{"compound": "Hf4MoN5", "space_group": "R-3m", "method": "MACE-MPA-0 (machine-learned potential)", "remark": "without LO-TO splitting", "highest Γ-point phonon frequency [cm-1]": 470}
{"compound": "rutile WO2", "space_group": "P42/mnm", "method": "DFT-LDA", "remark": "without LO-TO splitting", "highest Γ-point phonon frequency [cm-1]": 776}